Computed values

According to DFT (r2SCAN), the bismuth ruthenium lanthanum oxide BiRuLa2O6 [R3, no. 146] has a total magnetic moment per atom of 0.10 μB/atom.
At the DFT (PBEsol) level, C2HfO8Sn [I-4m2, no. 119] (at 1.5 GPa) shows an average volume per atom of 9.2 Å^3/atom.
At the PET-OMat-S (machine-learned potential) level, N3PSi [Amm2, no. 38] (remark: without LO-TO splitting) shows an ω_max(Γ) of 1114 cm-1.
According to DFT (PBEsol), CHf2N2Ti [I4/mmm, no. 139] has a heat of formation of -1.67 eV/atom.
According to DFT (PBEsol), the zirconium titanium oxide Zr2TiO6 [I4/mmm, no. 139] has a heat of formation of -3.27 eV/atom.
According to optB88-vdW, CClLaN2 [P2_1/m, no. 11] (remark: doubtful) has a hole effective mass (harmonic mean over directions) of 4.535 mₑ.
According to PW91, Mo2SeTe7W2 [P3m1, no. 156] has an electron effective mass of 0.60 mₑ.
According to LAK, IrMn [P4/mmm] (-1.5% uniaxial strain along [110]) (remark: doubtful) has a total magnetic moment per atom of 1.51 μB/atom.